DFT results

| Formula | Symmetry | System | Functional | Remark | Result |
|---|---|---|---|---|---|
| MgO | Fm-3m | F on O's site next to Sc on Mg's site, charge 0, spin 1, about Cs symmetry, nucleus: O with 5 Mg at 2.05 to 2.11 Å and 1 Sc at 2.26 Å, 2.26 Å from the atom with the most spin | DD-PBE0 on HSE06 geometries | the ground state is unsure | isotropic ¹⁷O hyperfine coupling a -6.20 MHz; axial ¹⁷O hyperfine coupling b (A∥ = a + 2b) -0.96 MHz; quadrupole coupling eQVzz/h of ¹⁷O -0.41 MHz; net spin on the atom (in its Voronoi cell) 0.032 electrons |
| amorphous InGaZnO_x (In/Ga/Zn molar ratio 1/3/2) | - | O atom (of a hydroxyl; neighbours Ga at 1.95 Å (which has 5 O), Ga at 1.99 Å (5 O); H at 0.974 Å; 0.97 Å from the defect) at interstitial H (charge +1; as a hydroxyl; nearest metals Ga at 2.5 Å, Ga at 2.5 Å, Ga at 3.3 Å, Zn at 3.4 Å and Ga at 3.5 Å), smeared by 1 eV, energy axis anchored to the peak position measured for ZnO | r2SCAN with half a core hole | such values missed their lab check; a learned potential made the glass | onset of the O K-edge absorption (where the cross-section reaches 0.25 Mb) 534.15 eV; centroid of the O K-edge absorption (over 528 to 548 eV) 540.17 eV; peak energy of the O K-edge absorption (1st of 2 peaks) 538.1 eV; peak energy of the O K-edge absorption (2nd of 2 peaks) 544.6 eV |
| Co diffusion along the coincidence interface of Cu(111) with two sheets of graphene | - | cell matching 12:13, misorientation 16.1°, strain on graphene -1.5%/-1.5% | r2SCAN+rVV10 | the same calculation in r2SCAN missed its lab check; an idealized interface | energy of the substitutional Co above the most stable state of Co there 0.00 eV; energy of the pair of substitutional Co and a vacancy on Cu sites above the most stable state of Co there 0.94 eV; energy of the Co interstitial or interstitialcy above the most stable state of Co there 0.77 eV |
| monoclinic HfO2(010) sandwiched between TiN(001) electrodes | - | N atom (bonded to 5 Ti at 2.01 to 2.11 Å; 2.2 Å from the defect's centre; 2.0 Å into the electrode from the electrode's outer plane) at a Ti vacancy (4.2 Å into the electrode from the electrode's outer plane) in a stack | r²SCAN | one small model of the interface; the stack has a lower, rebuilt form | Bader charge of N (ground state) -1.70 e |